Simulation summary

When the elementary step cyclo[CH2CH2CH2CH2CHCH]* → cyclo[CH2CH2CH2CHCHCH]* + H* on the Mo(110) surface is calculated with harmonic transition-state theory on optB88-vdW//rev-vdW-DF2 (remark: the same calculation in rev-vdW-DF2 missed its lab check on barriers), the lg(k_fwd/s⁻¹) at 200 °C is 11.6, the lg(k_fwd/s⁻¹) at 300 °C is 11.8, the lg(k_fwd/s⁻¹) at 400 °C is 12.0, the base-10 logarithm of the per-site reverse rate constant in s⁻¹ at 300 °C and unit coverages is 6.4 and the log₁₀ of the surface reaction probability per collision from the gas phase at 300 °C is 0.0.
When a Ga atom (neighbours O at 1.79, 1.81, 1.85 and 1.91 Å; nearest metal Zn at 2.78 Å; 3.56 Å from the defect) at an O vacancy (charge +1; the missing O was bonded to 2 Ga and 2 Zn; nearest metals Ga at 1.7 Å, Zn at 2.4 Å, Zn at 2.7 Å, Ga at 2.9 Å and Zn at 3.3 Å) in amorphous Ga-Zn oxide (Ga:Zn = 1:2) is calculated with DFT (r2SCAN) (remark: a learned potential made the glass; it may ionize in a larger cell; this form is never the stable one in HSE06), the s-projected atomic spin population (PAW sphere) is 0.002 electrons, the atomic p spin population (PAW sphere) is 0.001 electrons and the atomic d spin population ρ_d within the PAW radius is 0.001 electrons.
When CH3C(C)CH2* → CH3C(C)CH* + H* on Al/Co-terminated CoAl(110) is calculated with optB88-vdW//rev-vdW-DF2 (remark: not checked against measurements), the Δ_rE for separately adsorbed species is -0.03 eV.
We ran RPBE//rev-vdW-DF2 on the fragmentation of surface-bound Ir(acac)(CO)2 into Ir(CO)2 and acac adsorbates on iridium (211) (acac: acetylacetonate) (remark: this method puts whole depositions too far uphill) and found that its Δ_rE for separately adsorbed species is -1.01 eV.
When the etch step (*N)2SiF2 + HF(g) + NH3(g) → (*N)SiF3 + *NH + NH3(g) (HF breaking the Si-N back bond, with NH3 as the proton's relay; once the site has reacted with 1 HF) on Si3N4 (amorphous, surface NH2: 4.3 nm⁻², surface NH: 4.3 nm⁻²) (Si site with initial bond lengths Si-F 1.59, 1.61 Å and Si-N 1.73, 1.75 Å, breaking the 1.75 Å bond, 1.16 nm² cell) is calculated with r2SCAN+rVV10 (remark: not checked against measurements; one patch of a glass that a learned potential made; one site of one small amorphous model; the surface is metastable, as it has a lower form), the total adsorption energy of the two co-adsorbed reactants (negative for exothermic adsorption) is -1.27 eV.
When loss of one H atom from adsorbed CH2C(CH2)NH to the surface, forming CH2C(CH2)N* and H*, on Si-terminated NiSi2(111) is calculated with r2SCAN+rVV10//rev-vdW-DF2 (remark: the same calculation in rev-vdW-DF2 missed its lab check), the forward activation barrier from the adsorbed reactant is 1.43 eV.
When the C_Si–F_i pair in Si-I (charge +1, C1 but nearly Cs symmetry, local vibrational mode: the highest of 4, mainly a stretch of Si-C) is calculated with HSE06 at r2SCAN's lattice, the harmonic frequency calculated in the 64-atom host supercell with one k-point is 668 cm^-1.
When loss of one I atom from adsorbed NbI4 to the surface, forming NbI3* and I*, on Si-terminated NbSi2(10-12) is calculated with rev-vdW-DF2 (remark: the surface itself rearranges), the Nb-I bond length in the transition state (breaking bond) is 3.90 angstrom, the magnitude of the imaginary vibrational wavenumber at the saddle point, slab kept rigid is 36 cm^-1, the q_Bader(ads) at the TS is -0.63 e and the zero-point energy contribution to the forward activation barrier is -0.01 eV.
When C on N's site next to a vacancy of O in Si2N2O in Cmc21 (charge 0, spin 1/2, about C1 symmetry, nucleus: Si with 3 N at 1.74 to 1.76 Å, 3.9 Å from the atom with the most spin) is calculated with PBEsol on HSE06 geometries, the net spin within the atom's Voronoi cell is 0.025 electrons.
We ran r2SCAN+rVV10 on wurtzite Ga0.75Sc0.25N with Y on 4.17% of the cation sites (stress-free, one quasi-random Ga34Sc12Y2N48 cell) (remark: not checked against measurements) and found that its lattice constant a is 3.296 angstrom and its c is 5.201 angstrom.
When MoOF4 adsorbed on bare TiN(100) (1.16 nm² cell) is calculated with transition-state theory on optB88-vdW//r2SCAN+rVV10 (remark: not checked against measurements), the Arrhenius E_des for intact molecular desorption at 250 °C is 4.39 eV, the log10 of the molecular desorption rate constant in s⁻¹ at 150 °C is -34.3, the log10 of the molecular desorption rate constant in s⁻¹ at 250 °C is -24.3, the log10 of the molecular desorption rate constant in s⁻¹ at 350 °C is -17.5 and the log10 of the molecular desorption rate constant in s⁻¹ at 450 °C is -12.7.
We ran DFT-PBEsol on 2-atom Ti cluster on α-SiO2(101) (cristobalite) with a surface F density of 4.9 nm⁻² (lowest-energy geometry found, no chemical reaction with the support) (remark: the same calculation in r2SCAN+rVV10 missed its lab check; rests on an intact structure that is metastable against reacting with the surface; a cluster changed between flat and heaped in this method; the flat form isn't level) and found that its E_b = [n E_adatom/slab − E_cluster/slab − (n − 1) E_slab]/n is 2.43 eV, its single-atom removal energy, referenced to an isolated adatom on the surface is 4.85 eV, its per-atom energy with the bulk metal as zero is 3.16 eV and its average energy per atom needed to remove all atoms of the cluster from the surface to vacuum as free atoms is 2.66 eV.
When the reaction RuCp2(g) + [AlH(CH3)2]3(g) → RuAl(s) + 2 Al(CH3)3(g) + 2 CpH(g) + 1/2 H2(g) is calculated with rev-vdW-DF2 (remark: this method missed its lab check, putting depositions too far uphill), the reaction energy (electronic) is 0.02 eV, the ΔG_rxn (200 °C, each gas at 1 bar) is -1.93 eV, the ΔG_rxn (300 °C, each gas at 1 bar) is -2.33 eV and the ΔG_rxn (400 °C, each gas at 1 bar) is -2.72 eV.
When CuAu-type MgIn is calculated with r2SCAN with spin–orbit coupling (remark: not checked against measurements), the Sharvin conductance per unit area through the (001) plane is 0.838 ×10¹⁵ S/m², the Sharvin conductance per unit area through the (100) plane is 0.888 ×10¹⁵ S/m², the Sharvin conductance per unit area through the (110) plane is 0.973 ×10¹⁵ S/m², the Sharvin conductance per unit area through the (101) plane is 0.878 ×10¹⁵ S/m², the Sharvin conductance per unit area through the (111) plane is 0.963 ×10¹⁵ S/m² and the orientation-averaged ballistic conductance per unit area is 0.914 ×10¹⁵ S/m².
When the gas-phase ion-pair formation e⁻ + Ta(NtBu)(NEtMe)2 → Ta(NtBu)(NEtMe)⁻ + NEtMe⁺ (rearranged) + e⁻ is calculated with r2SCAN-D4//ωB97X-D3(BJ) (remark: not checked against measurements), the thermodynamic threshold energy at 0 K is 8.64 eV.
When dissociative electron ionisation of an isolated NCl molecule (products: N, Cl⁺, 2 e⁻) is calculated with PBE0-D3(BJ)//ωB97X-D3(BJ) (remark: not checked against measurements), the thermodynamic threshold energy at 0 K is 15.98 eV.